Calculated properties

| Formula | Space group | System | Functional | Remark | Result |
|---|---|---|---|---|---|
| Mg4AuZn3 | R-3m | (10-10) facet, 5.3 Å thick film | r²SCAN | - | density of states within about 0.2 eV of the Fermi level 0.376 states/eV per atom |
| LaPdSi | P213 | Sr substituting for La, 1 in 8 | r²SCAN+SOC | - | density of states within about 0.4 eV of the Fermi level 0.503 states/eV per atom |
| Ta5Nb3Ru | Imm2 | - | r²SCAN | - | mean distance from Nb to its 8 nearest neighbours 2.833 Å |
| Ta9Pd25Si2 | Cm | short dopant–dopant distance | PBEsol | doubtful | interaction energy of the pair (negative for attraction) 0.938 eV |
| Pd5Ge | C2/m | (110) facet, 8.9 Å thick film | r²SCAN | - | mean distance to the nearest neighbour 2.476 Å; distance between the film's outermost nuclei 7.099 Å; shortest distance between two atoms 2.407 Å |
| BaPdTe | I4_1md | (110) facet, 11.4 Å thick film | PBEsol | - | electron affinity 2.99 eV |
| Ge3Si5 | P-4m2 | Sn_Si (next to 2 Ge and 2 Si), 1/20 substitution | PBEsol | - | substitution energy 0.40 eV |
| HfZr2Se3Te3 | P3m1 | neutral Zr vacancy (next to 3 Se and 3 Te), 36-atom cell | HSE12s | - | density of states within about 0.4 eV of the Fermi level 0.157 states/eV per atom |
| Sc4FeCo3 | I4/mmm | (100) facet, 8.7 Å thick film | HISS | doubtful | net magnetic moment 0.38 μB/atom |
| Cd8SeTe7 | P3m1 | Bi_Te (site 1 of 7), 1/21 substitution | LDA | doubtful: the moment doesn't fit the electron count, so bands are partly filled on this k-mesh | net spin moment of the cell 0.528 μB; largest spin moment on one atom 0.223 μB |
| CoNiZn2 | Fm-3m | (110) surface, 4.0 Å film | rVV10+SOC | - | calculated band gap 0.00 eV |
| Rh2ZnSn4 | R-3m | neutral Sn interstitial, 28-atom cell, from the pure elements | PBEsol | - | formation energy 0.69 eV |
| Sc2TeSe | P-6m2 | (11-20) surface, 5.8 Å film | PBEsol | - | calculated band gap 0.00 eV |
| CuAu-ordered CuInS2 | P-4m2 | Sb substituting for In, 1 in 8 | PBEsol | - | substitution energy 1.78 eV |
| EuFe2Si2 | I4/mmm | - | PBEsol | doubtful | density of states within about 0.4 eV of the Fermi level 1.870 states/eV per atom; spin polarisation near the Fermi level 67.88 %; shear modulus (Hill average) 73.56 GPa; Young's modulus (Hill average) 182.4 GPa; largest spin moment on one atom 6.593 μB; Poisson's ratio (Hill average) 0.240 |
| Ca2Ni3CuSi2 | P3m1 | Si_Cu^{0}, 32-site supercell, all Δμ = 0 relative to the elemental phases | r²SCAN | doubtful | formation energy -0.43 eV |
| Ca2Cu4SiGe | P-3m1 | (10-10) surface, 10.6 Å film | PET-OMAD-S (machine-learned potential) | - | surface energy 1.33 J/m2 |
| Sc2ZrZn | P4/mmm | (110) surface, 6.8 Å film | HSE06 | doubtful: it includes the strain energy of another functional's geometry | surface energy 1.42 J/m2 |
| Pt2Te3 | C2/m | Al_Pt (next to 3 Pt and 3 Te), 1/12 substitution | PBEsol | - | density of states within about 0.4 eV of the Fermi level 0.371 states/eV per atom |
| defect wurtzite HC2N3 | - | - | r²SCAN+D3(BJ)-ATM | - | calculated widest gap near the Fermi level 4.987 eV; calculated gap between filled and empty levels 4.987 eV |
| Th2Al2C3 | Pnnm | Ba substituting for Th, 1 in 8 | HSE06 | - | density of states within about 0.4 eV of the Fermi level 0.189 states/eV per atom |
| Mo2Se3Te | C2/m | 2D sheet, 2-layer slab | HISS+SOC | - | ionization energy 5.17 eV |
| NbMoSe4 | Cm | - | HSE06+D3(BJ) | - | density of states within about 0.4 eV of the Fermi level 0.309 states/eV per atom |
| W4MoS6Te4 | Cm | 2D sheet, 2-layer slab | LDA | doubtful | electron affinity 3.74 eV |
| MnFePt2Ni12 | P4/mmm | Ag_Ni (next to 2 Mn, 8 Ni and 2 Pt), 1/24 substitution | PBEsol | - | density of states within about 0.4 eV of the Fermi level 1.282 states/eV per atom; spin polarisation near the Fermi level -39.77 %; net spin moment of the cell 27.78 μB; largest spin moment on one atom 3.320 μB |
| Mg3La4Y | P4/mmm | - | PBEsol | - | volume 30.8 Å³/atom |
| B6P5As | Cm | neutral P vacancy (site 4 of 5), 24-atom cell, from the pure elements | r²SCAN | doubtful: the cell, or its vacuum, may be too small for this result | formation energy 4.71 eV |
| TiPt8 | I4/mmm | Au_Ti, doped with 20% gold | r²SCAN | - | density of states within about 0.4 eV of the Fermi level 0.915 states/eV per atom |
| PdCuSn2 | P-3m1 | (11-20) facet, 6.1 Å thick film | N12 | - | work function 3.82 eV |
| ScSbSeTe2 | P1 | - | r²SCAN+D3(BJ) | - | lattice constant a 4.083 Å; lattice constant b 11.05 Å; lattice constant c 11.08 Å |
| HfTi3N4 | C2/m | - | HSE12 | - | density of states within about 0.4 eV of the Fermi level 0.309 states/eV per atom |
| Fe13Ge3 | Pm-3m | Mn_Ge, 1/6 substitution | LDA | - | density of states within about 0.4 eV of the Fermi level 1.124 states/eV per atom; spin polarisation near the Fermi level 17.69 %; net spin moment of the cell 47.62 μB; largest spin moment on one atom 2.375 μB |